According to r2SCAN meta-GGA, a thin (110)-oriented layer of SrCaMgP2 (slab thickness of about 8 Å, indexed in the ordered cell, Ca atoms nearest the surface replaced with Cd) has an EA of 2.77 eV.
At the HISS level, MgCdTe2 (110) in Pmn2_1, No. 31 (film thickness 11.9 Å) shows a calculated band gap of 2.93 eV.